DFT results

* Al4PSb3 (Pmm2): PET-OMat-S (machine-learned potential) (remark: without LO-TO splitting) top zone-centre optical mode 385 cm^-1
* CdI2-type hafnium(IV) sulfide: HSE06 calculated E_gap 1.63 eV [measured: band gap 2.0 eV (indirect)]
* ScGa2AlN4 (P-42m): PET-MAD-S 1.6 (machine-learned potential) wavenumber of the lowest-lying optical phonon at the Brillouin zone centre (negative if imaginary) 194.9 cm^-1
* ZrTa5C6 (P2/m): WC D(E) averaged from about 0.4 eV below to about 0.4 eV above EF 0.307 states/eV per atom
* Si4Ge3C (P-43m), under biaxial strain of +3% in the (001) plane, other dimensions fixed: PBE total density of states (TDOS) at EF 0.055 states/eV per atom
* Ti4CN3 (C2/m), +2.25% isotropic strain within the (001) plane: MACE-MPA-0 (machine-learned potential) E_strained − E_unstrained 17.32 meV/atom, mean in-plane stress (negative in compression) 12.18 GPa
* boron trisulfide (B2S3) (R-3c): vdW-DF effective mass of electrons 0.43 m_e
* TaNbAl4 (P2): SCAN D(E) averaged from about 0.4 eV below to about 0.4 eV above EF 0.694 states/eV per atom
* TaNbMn2Ru4 (R-3m): PBEsol total magnetic moment per atom 1.02 μB/atom
* Hf3S4Se2 (P-3m1), ordering with P-3m1 symmetry, 17% of pairs unlike: PBE+D3(BJ) formation energy from the elements -1.58 eV/atom
* hafnium monosilicide (HfSi) (Cmmm), at the lattice parameters of TiSi: r2SCAN D(E) averaged from about 0.2 eV below to about 0.2 eV above EF 0.293 states/eV per atom
* moly disulfide (MoS2), nanosheet: GFN1-xTB (tight binding) calculated E_gap 1.24 eV
* Ga4P3As (Pmm2): LDA formation energy from the elements -0.38 eV/atom
* Pb2GeSiO8 (P3): PBEsol (remark: doubtful) harmonic average of the effective mass of holes over crystal directions 4.180 m_e
* Ge6SeTe5 (Cm), +2% biaxial strain in the (001) plane: PBEsol (remark: doubtful: the gap is so narrow that the bands may be inverted) effective mass of electrons 0.22 m_e
* zinc(II) carbonate (ZnCO3) (R-3c), at the lattice parameters of CdCO3: PBE mean nearest-neighbour distance 1.517 angstrom, average Zn-site bond length (6 nearest neighbors) 2.332 angstrom